Calculated properties

formula, case, theory, remark, photon energy at which the O K-edge absorption cross section first reaches 0.25 Mb [eV], centroid energy of the O K-edge absorption spectrum between 528 and 548 eV [eV], O K-edge XANES peak energy (peak 1 of 2) [eV], O K-edge XAS peak position (peak 2 of 2) [eV]
low-density non-crystalline InGaZnO₄ (mass density 5.53 g/cm³), "mean spectrum of 8 random O atoms, defect-free, quenched sample 4, 1 eV broadening, energy scale calibrated to ZnO's measured peak", r2SCAN with half a core hole, such values missed their lab check; a learned potential made the glass, 531.82, 538.85, 533.6, 537.0